Computed values

Li_Al–C_N in wurtzite AlN (space group P6₃mc) (charge 0, spin 1/2, about Cs symmetry, nucleus: Li with 3 N at 1.89 to 2.00 Å, part of the defect, 3.36 Å from the atom with the most spin) was studied in DD-PBE0 on HSE06 geometries (remark: this charge is never the stable one), where its contact hyperfine coupling to the lithium-7 nucleus equals 0.06 MHz, its ⁷Li dipolar hyperfine coupling T (A∥ = a_iso + 2T) equals 0.57 MHz, its nuclear quadrupole coupling constant of lithium-7 equals -0.50 MHz and its spin density integrated over the atom's Voronoi cell equals 0.000 electrons.
Within DD-PBE0 on HSE06 geometries, Mn_Ga–Li_Ga in wurtzite GaN (space group P6₃mc) (charge +1, spin 1/2, about Cs symmetry, nucleus: Li with 3 N at 1.93 to 2.11 Å, part of the defect, 3.01 Å from the atom with the most spin) (remark: the ground state is unsure; may not be the lowest state of this charge; may be spin-contaminated) is found to have a contact hyperfine coupling to the lithium-7 nucleus of 9.40 MHz, a ⁷Li dipolar hyperfine coupling T (A∥ = a_iso + 2T) of -2.54 MHz, a nuclear quadrupole coupling constant of lithium-7 of 0.34 MHz and a spin density integrated over the atom's Voronoi cell of -0.019 electrons.
Hf on In's site next to Li on Zn's site in InGaZnO4 (space group P2/m) (Ga and Zn ordered in rows, charge +1, spin 1/2, on the In site with 6 O at a mean 2.19 Å, about C1 symmetry, nucleus: Li with 5 O at 1.93 to 2.23 Å, part of the defect, 2.14 Å from the atom with the most spin) was studied in r2SCAN on HSE06 geometries, where its contact hyperfine coupling to the lithium-7 nucleus equals -1.83 MHz, its ⁷Li dipolar hyperfine coupling T (A∥ = a_iso + 2T) equals 1.57 MHz, its nuclear quadrupole coupling constant of lithium-7 equals -0.11 MHz and its spin density integrated over the atom's Voronoi cell equals -0.004 electrons.